We ran MACE-MPA-0 (machine-learned potential) on ordered Ta0.5Nb0.5Fe2In (space group R-3m) and found that its shear modulus (Hill average) is 77.01 GPa, its Young's modulus (Hill average) is 200.3 GPa, its elastic constant C11 is 284.2 GPa, its elastic constant C12 is 117.4 GPa, its elastic constant C13 is 101.0 GPa and its elastic constant C33 is 299.0 GPa.